{"formula": "cubic TiCr2", "sg": "#227", "xc": "r2SCAN", "average DOS within approximately ±0.4 eV of the Fermi level [states/eV per atom]": 0.587}
{"formula": "chalcopyrite silver aluminum selenide", "sg": "#122", "case": "uniaxially strained by +2% along [001], zero transverse strain", "xc": "r2SCAN", "remark": "without LO-TO splitting", "maximum zone-center phonon frequency (no LO-TO splitting) [1/cm]": 351}
{"formula": "orthorhombic Sr2HfS4", "sg": "#55", "case": "uniaxial [010] strain of -1%", "xc": "r2SCAN", "lowest zone-center optical phonon frequency (negative if imaginary) [1/cm]": 16.58, "average electronic part of the relative permittivity": 5.407, "directionally averaged long-wavelength refractive index": 2.325}
{"formula": "rhombohedral SbN9", "sg": "#148", "case": "at p = 2 GPa", "xc": "ωB97X", "theoretical energy band gap [eV]": 7.81}